Simulation summary

(110)-oriented CV2 surface in Pbcn, No. 60, 7.1 Å slab; LDA; near-Fermi-level density of states (DOS, window half-width ≈ 0.2 eV) 0.941 states/eV per atom
Sn5GaMg4 in P4/mmm, No. 123; HSE; near-Fermi-level density of states (DOS, window half-width ≈ 0.2 eV) 0.377 states/eV per atom
Ni2PtCo2, (110)-cut slab, ca. 7 Å thick, in the ordered crystal's own setting, outermost Pt sites occupied by Al; HSE (remark: doubtful: the cells may be in different spin or electronic states, so their differences needn't come from the stated change); near-Fermi-level density of states (DOS, window half-width ≈ 0.2 eV) 0.233 states/eV per atom; spin polarization P close to the Fermi level 4.28 %; largest on-site spin moment 2.191 Bohr magnetons
Ir2MnHf3 in P4/mmm, No. 123; r²SCAN; near-Fermi-level density of states (DOS, window half-width ≈ 0.2 eV) 0.381 states/eV per atom
Nb5W4Mo in P4/mmm, (101) surface, 12.6 Å film; r²SCAN; near-Fermi-level density of states (DOS, window half-width ≈ 0.2 eV) 0.735 states/eV per atom
(110)-oriented CrTi2Zr2N5 surface in I4/mmm, No. 139, 4.4 Å slab; BLYP (remark: doubtful); near-Fermi-level density of states (DOS, window half-width ≈ 0.2 eV) 0.422 states/eV per atom
(10-10)-oriented GaMnTiC surface in P6_3mc, No. 186, 10.2 Å slab; r²SCAN (remark: doubtful: the cell isn't fully relaxed); near-Fermi-level density of states (DOS, window half-width ≈ 0.2 eV) 0.526 states/eV per atom; spin polarization P close to the Fermi level 28.05 %; largest on-site spin moment 3.320 Bohr magnetons
WCrN2 in R3m, No. 160; BEEF-vdW (remark: not the ground state); near-Fermi-level density of states (DOS, window half-width ≈ 0.2 eV) 0.533 states/eV per atom; average Fermi velocity 3.038 10⁵ m/s; spin polarization P close to the Fermi level -23.70 %; largest on-site spin moment 2.379 Bohr magnetons
GaRuSr, (101)-cut slab, ca. 8 Å thick, in the ordered crystal's own setting, outermost Ga sites occupied by Sn; MS-PBEl; near-Fermi-level density of states (DOS, window half-width ≈ 0.2 eV) 0.897 states/eV per atom
(10-11)-oriented YSi2 surface in P6/mmm, No. 191, 10.4 Å slab; r2SCAN+SOC; near-Fermi-level density of states (DOS, window half-width ≈ 0.2 eV) 0.417 states/eV per atom
NbNi4 in Imma, (001) surface, 18.3 Å film; LDA; near-Fermi-level density of states (DOS, window half-width ≈ 0.2 eV) 0.665 states/eV per atom
PdVS2 in P-6m2, No. 187; r2SCAN+SOC; near-Fermi-level density of states (DOS, window half-width ≈ 0.2 eV) 0.593 states/eV per atom; average Fermi velocity 2.967 10⁵ m/s
Cu3Ba2O5 in Cmmm, No. 65; HSE; near-Fermi-level density of states (DOS, window half-width ≈ 0.2 eV) 0.262 states/eV per atom
(100)-oriented Pd2CoFe surface in I4/mmm, No. 139, 5.6 Å slab; r²SCAN; near-Fermi-level density of states (DOS, window half-width ≈ 0.2 eV) 0.779 states/eV per atom; spin polarization P close to the Fermi level -65.28 %; largest on-site spin moment 3.421 Bohr magnetons
WTaSi4 in P4/mmm, No. 123; r²SCAN; near-Fermi-level density of states (DOS, window half-width ≈ 0.2 eV) 0.196 states/eV per atom
(001)-oriented InZnMg3 surface in C2/m, No. 12, 9.3 Å slab; HSE; near-Fermi-level density of states (DOS, window half-width ≈ 0.2 eV) 0.343 states/eV per atom
(100)-oriented Ba2O surface in P4/nmm, No. 129, 7.6 Å slab; r²SCAN; near-Fermi-level density of states (DOS, window half-width ≈ 0.2 eV) 1.031 states/eV per atom
(010)-oriented Sn2InPd2RhY3 surface in Amm2, No. 38, 19.9 Å slab; HSE (remark: doubtful); near-Fermi-level density of states (DOS, window half-width ≈ 0.2 eV) 0.308 states/eV per atom
(010)-oriented In5Rh6La surface in Cmmm, No. 65, 13.6 Å slab; HSE; near-Fermi-level density of states (DOS, window half-width ≈ 0.2 eV) 0.392 states/eV per atom
CuAuSrGe2 in I-4m2, No. 119; HSE; near-Fermi-level density of states (DOS, window half-width ≈ 0.2 eV) 0.266 states/eV per atom
(10-10)-oriented Pt2Si3 surface in P6_3/mmc, No. 194, 10.1 Å slab; r²SCAN; near-Fermi-level density of states (DOS, window half-width ≈ 0.2 eV) 0.394 states/eV per atom
(101)-oriented WNb4Si3 surface in I4/mcm, No. 140, 11.2 Å slab; HSE; near-Fermi-level density of states (DOS, window half-width ≈ 0.2 eV) 0.361 states/eV per atom
(100)-oriented Co4Fe5Ge surface in C2/m, No. 12, 17.2 Å slab; r²SCAN; near-Fermi-level density of states (DOS, window half-width ≈ 0.2 eV) 0.402 states/eV per atom; spin polarization P close to the Fermi level -31.42 %; largest on-site spin moment 3.177 Bohr magnetons
Mg4CuZn, (100) film, about 13 Å thick, with Cd for the outermost Mg; LDA; near-Fermi-level density of states (DOS, window half-width ≈ 0.2 eV) 0.353 states/eV per atom
(100)-oriented In2Ag2Au3 surface in C2/m, No. 12, 11.8 Å slab; GGA-PBEsol; near-Fermi-level density of states (DOS, window half-width ≈ 0.2 eV) 0.280 states/eV per atom
(010)-oriented Cu2NiSc3 surface in Cmmm, No. 65, 13.4 Å slab; r²SCAN; near-Fermi-level density of states (DOS, window half-width ≈ 0.2 eV) 0.776 states/eV per atom
(001)-oriented CrW2 surface in Cmcm, No. 63, 6.5 Å slab; r²SCAN; near-Fermi-level density of states (DOS, window half-width ≈ 0.2 eV) 0.924 states/eV per atom
CoIr2Mn in I-4m2, No. 119; GGA-PBEsol; near-Fermi-level density of states (DOS, window half-width ≈ 0.2 eV) 1.015 states/eV per atom; average Fermi velocity 3.348 10⁵ m/s; spin polarization P close to the Fermi level 24.72 %; largest on-site spin moment 2.199 Bohr magnetons
(11-20)-oriented Ni3Co surface in R-3m, No. 166, 6.1 Å slab; GGA-PBEsol; near-Fermi-level density of states (DOS, window half-width ≈ 0.2 eV) 1.448 states/eV per atom; spin polarization P close to the Fermi level -75.40 %; largest on-site spin moment 1.930 Bohr magnetons
(10-10)-oriented RuTi4 surface in R-3m, No. 166, 5.1 Å slab; GGA-PBEsol; near-Fermi-level density of states (DOS, window half-width ≈ 0.2 eV) 1.655 states/eV per atom
Sn3Se4 in R-3m, No. 166, two-dimensional (2D) nanosheet, 2-layer slab; rVV10 (remark: doubtful); near-Fermi-level density of states (DOS, window half-width ≈ 0.2 eV) 0.614 states/eV per atom
tetrataenite (FeNi), (110) surface plane, 7.0 Å slab; r2SCAN+rVV10; near-Fermi-level density of states (DOS, window half-width ≈ 0.2 eV) 0.925 states/eV per atom; spin polarization P close to the Fermi level -69.59 %; largest on-site spin moment 3.132 Bohr magnetons